According to r2SCAN+rVV10, the (1 1 0) facet of tetragonal WGe2 (#139) has a work function of 4.39 eV.
At the r2SCAN+rVV10 level, the (0 0 1) facet of tetragonal ThSbTe (#129) shows a work function of 3.90 eV.
At the GGA-PBE level, the (0 0 1) facet of orthorhombic CsAu2Ge2 (#63) shows a work function of 1.16 eV.
At the GGA-PBE level, the (1 0 1) facet of tetragonal Cr2B (no spin) shows a work function of 4.22 eV. When Cr2B (Fddd) is measured, the work function is 2.46 eV (extrapolated to 0 K from linear high-temperature dependence).
According to r2SCAN+rVV10, the (0 0 1) facet of tetragonal Hf2P3Se (#129) has a work function of 4.46 eV.
At the r2SCAN+rVV10 level, the (111) surface of Th2BiSb3 (P-4m2) shows a work function of 4.09 eV.
According to r2SCAN+rVV10, the (110) surface of Li2PtBi (F-43m) has a work function of 4.00 eV.
According to GGA-PBE, the (1 0 0) facet of B2 YAu (#221) has a work function of 4.12 eV.
At the r²SCAN level, the (100) surface of LaNi4In (F-43m) (no spin) shows a work function of 2.89 eV.
At the r²SCAN level, the (101) surface of SmNiGe (Pnma) (no spin) shows a work function of 2.78 eV.
At the r2SCAN+rVV10 level, the (0 1 0) facet of orthorhombic KAc2Pd2Pt (#63) shows a work function of 1.86 eV.
At the GGA-PBE level, the (10-10) surface of YRhPb (P-62m) shows a work function of 3.57 eV.